First-principles data

Within r2SCAN+U, YTiF6 (Immm, no. 71) is found to have a volume of 17.9 Å³ per atom.

K2PdI6 (I4/mmm) was studied in HSE, where its calculated least direct gap equals 1.01 eV.